| formula | symmetry | system | theory | remark | Seebeck coefficient at 900 K (doping 1e+18 per cm³) [μV/K] | Seebeck coefficient at 900 K (doping 1e+19 per cm³) [μV/K] | Seebeck coefficient at 900 K (doping 1e+20 per cm³) [μV/K] | Seebeck coefficient at 900 K (doping 1e+21 per cm³) [μV/K] |
|---|---|---|---|---|---|---|---|---|
| monoclinic CaTi(PO₄)₂ | C2/m | electron carriers | r2SCAN+SOC | - | -799 | -601 | -402 | -200 |
| rhombohedral RbScO₂ | R3̄m | electron carriers | HSE06+SOC | - | -676 | -478 | -283 | -113 |
| trigonal BiScV₂O₈ | P3̄m1 | electron carriers | HSE06+SOC | - | -731 | -532 | -334 | -137 |
| monoclinic Na₂Sn(C₂O₄)₂ | C2/c | hole transport | r2SCAN+SOC | - | 788 | 589 | 390 | 186 |
| KHSeO3 | P-1 | electrons | HSE06+SOC | - | -748 | -549 | -352 | -165 |
| triclinic BGGSe (BaGa₂GeSe₆) | P1 | hole transport | HSE06+SOC | - | 744 | 545 | 350 | 170 |
| β-silver aluminate | - | hole transport | r2SCAN+SOC | The undoped crystal's own electrons and holes change the coefficient by 10 μV/K or more up to 10¹⁸ per cm³ at 900 K, and the second set's often at heavier doping and lower temperature too. Those values hang on the gap, and on giving electrons and holes the same relaxation time. r2SCAN usually makes a gap too narrow. HSE06 gives these bands a gap of 2.35 eV | 404 | 667 | 475 | 279 |
| tetragonal potassium hexachlorostannate | - | hole transport | HSE06+SOC | - | 836 | 638 | 440 | 244 |